Calculated properties

We ran PBE0-D3(BJ)//ωB97X-D3(BJ) on gaseous IrOBr (name: bromooxoiridium) (remark: not checked against measurements) and found that its vertical ionization energy is 9.77 eV, its adiabatic ionization energy is 9.68 eV and its electron affinity at the fixed neutral geometry is 2.46 eV.

When the gas-phase ion-pair formation e⁻ + TiCl(OMe)2 → Ti(OMe)2⁺ + Cl⁻ + e⁻ is calculated with r²SCAN-D4//ωB97X-D3(BJ) (remark: not checked against measurements), the thermochemical threshold at 0 K is 7.78 eV.

When the reaction Al(CH3)2* + MoO2Cl2* → Al(CH3)2Cl* + MoO2Cl* on Mo(111) is calculated with harmonic transition-state theory on rev-vdW-DF2 (remark: this method missed its lab check on barriers), the log10 of the backward rate constant in site⁻¹ s⁻¹ at 300 °C and unit coverages is 7.4.

When the gas-phase reaction Al(N(CH3)2)3 → Al(N(CH3)2)2 + N(CH3)2 is calculated with a collision-limit estimate on ωB97M(2)//PBE0-D3(BJ) with Lindemann falloff (remark: not checked against measurements), the lg(k_upper / s⁻¹) at 300 °C, 100 Pa of N₂ is -15.0.

When a rhenium atom occupying a silicon lattice site in β-Si₃N₄ (spin state with total moment 1 μB for defect charge -2 and 0 μB for defect charge -3) is calculated with HSE06 + one-dimensional multiphonon theory (remark: one charge is never the lowest (negative U); the repulsion is overstated; such values missed their lab check badly, and real capture can be far faster), the direct MPE electron capture cross section at 300 K (initial charge -2) is 3.4e-24 cm², the direct MPE electron capture cross section at 450 K (initial charge -2) is 3.8e-23 cm², the Cn (300 K, direct multiphonon capture, defect charge q = -2 before capture) is 4.7e-17 cm³/s and the thermal activation energy of σn near 300 K, electron capture at q = -2 is 0.15 eV.

When gaseous Mo(CO)5(OH2) is calculated with PBE0-D3(BJ), the total dipole moment is 5.75 D, the energy of the highest occupied molecular orbital is -6.41 eV, the calculated ε_LUMO − ε_HOMO is 4.09 eV, the zero-point vibrational energy is 174.3 kJ mol⁻¹, the S°(298 K) is 513 J/(mol K) and the ω of the strongest IR band (harmonic) is 2060 cm-1.

When an isolated pair of neutral Rb and Sn atoms (lowest electronic state found) is calculated with scalar-relativistic r²SCAN, the ε_HOMO(R = 0.7 Å) is -3.11 eV, the ε_HOMO(R = 0.8 Å) is -2.99 eV, the ε_HOMO(R = 0.9 Å) is -3.00 eV, the ε_HOMO(R = 1 Å) is -3.05 eV, the ε_HOMO(R = 1.1 Å) is -3.06 eV and the ε_HOMO(R = 1.2 Å) is -3.04 eV.

When a phosphorus atom occupying an oxygen lattice site in baddeleyite-type HfO₂ (on O bonded to 3 Hf at 2.08 Å on average, magnetization 0 μB per cell at charge +7 and 1 μB per cell at charge +6) is calculated with r2SCAN (remark: it has rearranged away from the named sites; one charge is never the lowest (negative U); an unsure charge correction; the host also self-traps holes; such energies were too low in their lab check), the vertical excitation energy from the VBM to the defect level, initial charge state +7 is 3.50 eV.

We ran r2SCAN on an O atom (bonded to 2 Ga and 1 Zn; to 3 Ga without the defect; 2.83 Å from the defect) at an O vacancy holding one H (charge +1; as H on metal; the missing O was bonded to 2 Ga and 2 Zn; nearest metals Ga at 1.7 Å, Zn at 2.5 Å, Zn at 2.7 Å, Zn at 3.4 Å and Ga at 3.6 Å) in a-GaZnO (Ga:Zn = 1:2) (remark: such values missed their lab check; a learned potential made the glass; includes a lasting rearrangement of the glass) and found that its C_Q(¹⁷O) is 5.11 MHz and its EFG asymmetry parameter η is 0.68.

We ran r²SCAN (VASP) on aluminum on a boron site at a coherent twin boundary (CTB) on (111) in cubic BAs (space group F-43m, No. 216) (rotational twin, charge state 0) (remark: not checked against measurements) and found that its segregation energy at the site closest to the fault plane (negative = bound) is -0.079 eV.

When an In atom (bonded to 5 O; to 6 O without the defect; 2.96 Å from the defect) at an O vacancy holding two H (charge 0; as two H on metals; the missing O was bonded to 2 In, 1 Ga and 1 Zn; nearest metals Ga at 1.7 Å, Zn at 2.1 Å, In at 2.5 Å, In at 2.8 Å and Ga at 2.9 Å) in amorphous InGaZnO4 of low density (5.53 g/cm³) is calculated with LAK on r²SCAN geometries (remark: such values missed their lab check, which had only other elements; a learned potential made the glass), the nuclear quadrupole interaction constant C_Q(¹¹⁵In) is -154 MHz.

When the reaction Ir(Cp)* → Ir(cyclo[CCHCHCHCH])* + H* on Si-terminated IrSi(011) (axes b < a < c) is calculated with RPBE//rev-vdW-DF2, the activation energy (Ea) relative to the adsorbed reactant state is 1.93 eV.

When an O atom (bonded to 4 In; 2.63 Å from the defect) at an O vacancy holding one H (charge +1; as H on metal; the missing O was bonded to 3 In and 1 Zn; nearest metals In at 1.9 Å, In at 2.2 Å, In at 2.3 Å, Ga at 3.5 Å and Zn at 3.5 Å) in amorphous multicomponent oxide with In, Ga and Zn cations in a mole ratio of 2:1:1 is calculated with HSE06 on r²SCAN geometries (remark: such values missed their lab check; a learned potential made the glass; includes a lasting rearrangement of the glass), the C_Q(¹⁷O) is 4.03 MHz.

When gaseous ZrCl4(NHMe2) (name: tetrachloro(dimethylamine)zirconium) is calculated with ωB97X-D3(BJ), the θ_max(Cl–Zr–N) is 179 degrees.

We ran transition-state theory on HSE06-D3(BJ)//r²SCAN+rVV10 on RuO4 adsorbed on a full inhibitor layer of trimethoxy(phenyl)silane (bound by SiPh(OMe)3 + H* → SiC8H11O2* + CH4O; 2.1 per nm²), less one molecule per cell, on amorphous SiO₂ with 4.1 OH/nm² (cell footprint 1.45 nm²) (remark: not checked against measurements; one patch of a glass that a learned potential made; the reference layer relaxed to a lower form; the slab has a lower form; with estimated vibrations) and found that its activation energy for molecular desorption from the Arrhenius equation at 250 °C is 0.56 eV, its log10 k_des (k_des in s⁻¹) for desorption of the intact molecule at 150 °C is 8.7, its log10 k_des (k_des in s⁻¹) for desorption of the intact molecule at 250 °C is 10.0 and its log10 k_des (k_des in s⁻¹) for desorption of the intact molecule at 350 °C is 10.9.

When cyclo[CCCH₂CH₂CCCH₂CH]* → cyclo[CCCH₂CHCCCHCH₂]* + H* on Rh(211) is calculated with RPBE//rev-vdW-DF2 (remark: not checked against measurements), the reaction energy E_rxn, non-interacting separate adsorbates is 0.06 eV.

When the reaction CH3CH2CH2CH2* → CH3CH2CH2CH* + H* on Al-terminated Al3Ti(110) is calculated with RPBE//rev-vdW-DF2, the activation energy (Ea) relative to the adsorbed reactant state is 1.31 eV.

When the gas-phase dissociation InBr3(C2H4) → InBr3 + C2H4 is calculated with ωB97M-V//ωB97X-D3(BJ) (remark: not checked against measurements), the ΔE_diss(0 K) is 0.53 eV.

When the O-loss channel forming SeF₄⁻ in DEA to gaseous SeOF₄ is calculated with CCSD(T)//ωB97X-D3(BJ) (remark: not checked against measurements), the thermochemical threshold at 0 K is -0.11 eV.

When a Cl atom (in BCl; bonded to B) of reacted BCl3 (split into BCl (on Co) and 2 × Cl (on Co)) on bare Co(0001) (coverage 1.19 per nm²) is calculated with r²SCAN ΔSCF on r²SCAN+rVV10 geometries (remark: not checked against measurements; other products may be lower), the Cl 2p3/2 binding energy plus the adsorbate-free surface's work function minus the 2p3/2 binding energy of Cl bonded to B in gaseous BCl₃ is -2.76 eV, the Cl 2p3/2 XPS shift due to initial-state effects, relative to B-bound Cl in BCl₃ vapor, after adding the work function of the surface without adsorbate is 0.06 eV and the Cl 2p3/2 BE shift due to final-state effects, referenced to Cl bound to B in BCl₃ vapor (WF of the adsorbate-free surface added to the BE) is -2.82 eV.

We ran LDA on wurtzite Al₀.₆₇Sc₀.₃₃N with 16.7% Ga on the cation sublattice (film orientation (0001), -2% biaxial strain, single quasi-random Al₂₄Sc₁₆Ga₈N₄₈ supercell, mono-domain) (remark: the same calculation in r2SCAN+rVV10 missed its lab check) and found that its effective thin-film piezoelectric coefficient d33,f (substrate-clamped, along the surface normal) is 6.94 pm/V.

We ran r²SCAN ΔSCF on r²SCAN+rVV10 geometries on an N atom (bonded to 2 C and Ti, and to Si of the surface; one of 2 alike) of intact adsorbed Ti(NMe2)4 on bare Si(100) in the p(2×2) buckled-dimer reconstruction (coverage 0.85 × 10¹⁴ cm⁻²) (remark: its lab check passed, but had no case like this; partly dissociated, with a bond stretched by over 18%) and found that its binding energy Eb of the nitrogen 1s level with respect to the vacuum level of the surface without adsorbates (calibrated to one measured line) is 404.24 eV.

When hexagonal 2H-MoSe₂ (P63/mmc) with Mo sites 2% occupied by V (3.2×10²⁰ dopants/cm³) (ordered uncharged dopants in a bulk layered crystal, r2SCAN+rVV10-optimized lattice of the undoped material, spin-orbit effects ignored) is calculated with r²SCAN on r²SCAN+rVV10 geometries (remark: not checked against measurements), the M_rms·V_cell for dopant scattering of holes (q = 0.44 Å⁻¹, states 0.25 eV from Ev) is 130 eV Å³.

We ran HSE06 on a lead atom occupying a gallium lattice site in β-Ga₂O₃ (space group C2/m, No. 12) (lowest formation energy configuration for each q) (remark: not checked against measurements) and found that its formation energy relative to the unstrained crystal at -1.5% hydrostatic volume strain, charge -1, Fermi energy at the valence band edge is 339 meV, its formation energy relative to the unstrained crystal at +1.5% hydrostatic volume strain, charge -1, Fermi energy at the valence band edge is -336 meV, its formation enthalpy change of the defect in charge state -1 with -2% equibiaxial strain in the (001) plane, Fermi energy at the valence-band edge is 686 meV, its formation enthalpy change of the defect in charge state -1 with +2% equibiaxial strain in the (001) plane, Fermi energy at the valence-band edge is -823 meV, its ΔE^f (q = -1, EF = Ev, σ ∥ [100], ε = -1%) is 72 meV and its ΔE^f (q = -1, EF = Ev, σ ∥ [100], ε = +1%) is -76 meV.

When AlH(N(CH₃)₂)* → AlH* + N(CH₃)₂* on Al/Ni-terminated NiAl(110) is calculated with RPBE//rev-vdW-DF2 (remark: this method puts whole depositions too far uphill), the reaction energy E_rxn, non-interacting separate adsorbates is 0.83 eV.

We ran LDA on r²SCAN geometries on the (10-10) inversion domain boundary with the IDB* structure in hexagonal AlN (space group P6₃mc, No. 186) (remark: not checked against measurements) and found that its planar fault energy is 265 mJ/m².

We ran ωB97X-D3(BJ) on gaseous RuI(CO)⁺ (triplet, cation of: carbonyliodoruthenium) and found that its harm. freq. (mode 1/6, ascending) is 92 cm-1, its harm. freq. (mode 2/6, ascending) is 285 cm-1, its harm. freq. (mode 3/6, ascending) is 395 cm-1, its harm. freq. (mode 4/6, ascending) is 448 cm-1, its harm. freq. (mode 5/6, ascending) is 488 cm-1 and its harm. freq. (mode 6/6, ascending) is 2239 cm-1.

When N₂ adsorbed on the Al/Co termination of CoAl(110) is calculated with detailed balance with unit sticking on RPBE//rev-vdW-DF2 (remark: the same calculation in rev-vdW-DF2 missed its lab check on binding energies), the log10(k_des/s⁻¹) at 200 °C is 10.9, the log10(k_des/s⁻¹) at 300 °C is 11.7 and the log10(k_des/s⁻¹) at 400 °C is 12.2.

When a C atom (bonded to 3 C and Ru; one of 3 alike) of intact adsorbed (2,4-dimethylpentadienyl)(ethylcyclopentadienyl)ruthenium on pristine RuAl (110) facet (coverage 1.00 × 10¹⁴ cm⁻²) is calculated with RPBE ΔSCF on r²SCAN+rVV10 geometries (remark: its lab check passed, but had no case like this; partly dissociated, with a bond stretched by over 18%), the C 1s core-electron binding energy (CEBE) from EF on a scale anchored to one measured line is 284.39 eV.

When wurtzite AlN co-doped with Ca (16.7% of cation sites) and Hf (16.7% of cation sites) (σ = 0, monodomain, single SQS configuration, Al₃₂Ca₈Hf₈N₄₈) is calculated with PBEsol (remark: not checked against measurements), the piezoelectric modulus e33 is 1.85 C/m², the piezoelectric modulus e31 is -0.73 C/m², the piezoelectric modulus e15 is -0.33 C/m² and the e31,f is -1.76 C/m².

We ran transition-state theory on optB88-vdW//r²SCAN+rVV10 on Mo(CO)6 adsorbed on (0001) face of 4H-SiC with a single hydrogen atom on every outermost silicon (cell footprint 0.98 nm²) (remark: not checked against measurements; on the hexagonally stacked one of this polytype's two terraces) and found that its log10 k_des (k_des in s⁻¹) for desorption of the intact molecule at 150 °C is 12.9.

When one Ta atom on free-standing monolayer 1H-MoS2 with one S vacancy in the upper face (at the transition state for passing through) is calculated with r²SCAN+rVV10, the E_def of the sheet is 7.64 eV.